DFT results

Q: What does DD-r2SCAN give for a Ge-vacancy complex in diamond (C) (global-minimum configuration found for each charge state)?
A: The (1−/2−) double acceptor level above the valence band is 2.90 eV, the pressure coefficient of the (-1/-2) charge transition level with respect to the valence band edge is 2 meV/GPa and the rate of change with pressure of E_C − E_T for the (-1/-2) level is 3 meV/GPa.

Task: estimate the r2SCAN+rVV10 result for the reaction Ru(dmbd)(CO)3 → Ru(dmbd)(CO)2* + CO* (dissociative adsorption; dmbd = 2,3-dimethylbutadiene) on clean molybdenum (110) surface (1.12 nm² slab cell).
Answer: TS bond length of the Ru–C bond that is cleaved 2.82 angstrom and lower limit of the transition-state imaginary frequency 46 1/cm

Q: What does r2SCAN+rVV10 give for Cu_5 cluster on the bare buckled-dimer Ge(100) surface in its p(2×2) cell (energetically preferred flat adsorption geometry)?
A: The shortest Cu-Cu bond length in the cluster is 2.39 angstrom, the min. distance to a surface germanium atom is 2.35 angstrom, the Q_Bader of the cluster is 0.43 e, the net spin magnetization of the cluster by Hirshfeld partitioning is 0.0 μ_B and the metal–support adhesion energy of the whole cluster, with the free cluster held in its adsorbed shape (positive if bound) is 8.84 eV.

Task: estimate the DFT-HSE06 result for Sn-doped polar orthorhombic HfO2 (Pca2₁) with Sn on 3.12% of cation sites (relaxed lattice parameters and positions (zero stress), one Hf31SnO64 SQS, no configurational averaging) (remark: not checked against measurements).
Answer: isotropic aggregate bulk modulus, (K_V + K_R)/2 209 GPa and polycrystalline shear modulus in the Hill approximation 116 GPa

Task: estimate the LAK + Boltzmann transport with a constant mean free path result for intermetallic La7Pt3 (P63mc, No. 186) (r2SCAN-optimized geometry) (remark: the same calculation in r2SCAN missed its lab check; the mean Hall coefficient's sign depends on the scattering that is assumed).
Answer: ordinary R_H (B ∥ a, B → 0, 295 K) 4.50 ×10⁻¹⁰ m³/C, low-field ordinary Hall coefficient R_H at 295 K for B ∥ c -8.66 ×10⁻¹⁰ m³/C and 295 K ordinary Hall coeff. (low field, avg. over directions, − for electrons, + for holes) 0.115 ×10⁻¹⁰ m³/C

Q: What does DFT-HSE06 give for Fe replacing In in bixbyite In2O3 (Ia-3, No. 206) (charge 0, spin 5/2, on the In site with 6 O at a mean 2.19 Å, about C2 symmetry, nucleus: O with 3 In at 2.12 to 2.19 Å and 1 Fe at 2.16 Å, 2.16 Å from the atom with the most spin, mean of 2 alike)?
A: The isotropic ¹⁷O HFCC is -7.22 MHz, the ¹⁷O dipolar hyperfine coupling T (A∥ = a_iso + 2T) is -3.05 MHz, the ¹⁷O quadrupolar coupling constant C_Q is 1.31 MHz, the nuclear quadrupole coupling asymmetry η is 0.33, the N↑ − N↓ in the atom's Voronoi cell is 0.081 electrons and the integrated s spin density inside the atomic PAW sphere is 0.005 electrons.

Q: What does r2SCAN+rVV10 give for an isolated slab with 8 metal-atom layers built from bulk P21/c HfO2 in the (011) orientation (37 Å² surface cell, 2 H2O added to each of the top and bottom faces) (remark: not checked against measurements; sensitive to the arrangement of H)?
A: The abs. face-to-face vacuum-level offset is 0.01 eV and the Δ(E_vac − E_VBM) relative to the bare film (bulk VBM, mean of the two faces) is 0.42 eV.

Q: What does DFT-r2SCAN give for interstitial Zn in BN (F-43m) (charge +2)?
A: The separation between the zinc atom and each of its 2 nearest nitrogen atoms is 1.75 angstrom, the harmonic zinc–nitrogen stretch constant for the 2 closest nitrogen atoms is 27.4 eV/Å², the interatomic distance r(Zn–N) to the 3rd through 4th closest N atoms is 1.93 angstrom, the spring constant for stretching between zinc and the 3rd to 4th closest nitrogen atoms is 10.6 eV/Å², the nearest-neighbor Zn–B distance is 2.02 angstrom and the Zn–B stretching force constant for the nearest B atom is 9.6 eV/Å².

Task: estimate the DFT-PBEsol result for Pca2₁ Hf0.5Zr0.5O2 with 12.5% Sc on cation sites, compensated by vacancies on 3.12% of O sites (ε_biax = -2%, (111) film, one Hf14Zr14Sc4O62 SQS, monodomain, axes: 1 long, 3 along P (P = 0 in fluorite)) (remark: not checked against measurements; the polar phase is strongly distorted).
Answer: elastic stiffness coefficient c44 (Voigt notation) 57 GPa, elastic stiffness coefficient c55 (Voigt notation) 58 GPa and elastic stiffness coefficient c66 (Voigt notation) 83 GPa

Q: What does CCSD(T)//ωB97X-D3(BJ) give for the gas-phase dissociative electron attachment e⁻ + NEt3 → CH3CH2N(CH2CH2)CH2CH3⁻ + H (parent molecule: triethylamine) (remark: not checked against measurements)?
A: The thermodynamic energy threshold E_thr at 0 K is 3.93 eV.

Q: What does RPBE give for self-diffusion within the plane of the (10-11)[1-210] symmetric tilt grain boundary of Ru (hcp) (remark: the same calculation in r2SCAN missed its lab check; may depend on the cell's width)?
A: The activation energy difference relative to bulk diffusion, along the easiest direction is -1.66 eV.

Q: What does transition-state theory on ωB97M-V//r2SCAN+rVV10 give for the reaction OH* + BuSH → SBu* + H2O (BuSH = butanethiol) on Si0.5Ge0.5(100), with OH on each dimer's Si and H on its Ge, on alternate sides of the row (1.22 nm² slab cell, gas phase at 10 Pa) (remark: r2SCAN+rVV10 missed its lab check on sticking probabilities; one random arrangement of the alloy; with estimated vibrations)?
A: The log10 of the net rate per site in s⁻¹ at 150 °C, for this reaction in the absence of competing ones is -11.8, the log10 of the net rate per site in s⁻¹ at 250 °C, for this reaction in the absence of competing ones is -9.8, the log10 of the net rate per site in s⁻¹ at 350 °C, for this reaction in the absence of competing ones is -8.5 and the log10 of the net rate per site in s⁻¹ at 450 °C, for this reaction in the absence of competing ones is -7.5.

Task: estimate the DFT-r2SCAN result for an O atom (neighbours Ga at 1.88 Å (which has 2 O), Zn at 2.04 Å (4 O), Zn at 2.19 Å (5 O), In at 2.29 Å (6 O); 3.13 Å from the defect) at an O vacancy holding one H (charge 0; as H on metal; the missing O was bonded to 1 In, 1 Ga and 1 Zn; nearest metals Zn at 2.0 Å, Ga at 2.2 Å, In at 2.2 Å, Ga at 3.0 Å and Zn at 3.5 Å) in a-InGaZnO (In:Ga:Zn = 2:1:1) (remark: not checked against measurements; a learned potential made the glass; the structure isn't a minimum in HSE06; it may ionize in a larger cell; this form is never the stable one in HSE06).
Answer: ¹⁷O isotropic hfcc -76.0 MHz, oxygen-17 principal hyperfine parameter A of smallest magnitude -57.0 MHz, intermediate-magnitude principal component of the oxygen-17 hyperfine interaction -58.0 MHz and ¹⁷O hyperfine principal value (largest in magnitude) -112 MHz

Q: What does scalar-relativistic r2SCAN give for an isolated pair of neutral S and Ba atoms (lowest electronic state found, the interaction energy over the bare nuclei's repulsion) (remark: not checked against measurements)?
A: The ratio of the interatomic potential to the unscreened nuclear Coulomb repulsion at 2 Å is -0.000271 and the ratio of the interatomic potential to the unscreened nuclear Coulomb repulsion at 2.2 Å is -0.000695.

Task: estimate the ωB97M-V/C-PCM//B3LYP-D4 with no outer waters and a literature proton hydration energy result for the single-electron reduction of the [Fe(CN)2(H2O)4]⁺ cation to its neutral form in water (ligand, in any protonation state: cyanide) (remark: the same calculation in ωB97M-V/SMD missed its lab check).
Answer: standard redox potential (vs. SHE) 1.79 V

Q: What does ωB97M-V//r2SCAN+rVV10 give for the reaction O-H* + HfCpCl3 → O-Hf(C5H5)Cl2* + HCl (HfCpCl3 = trichloro(cyclopentadienyl)hafnium) on OH-terminated amorphous SiO2 (4.1 OH nm⁻²) (lateral cell area: 1.45 nm²) (remark: not checked against measurements; one patch of a glass that a learned potential made; the slab has a lower form)?
A: The reaction energy before product desorption, relative to the separated reactants is -0.82 eV, the reaction energy including product desorption, relative to the separated reactants is -0.48 eV and the energy of desorption of the volatile product is 0.34 eV.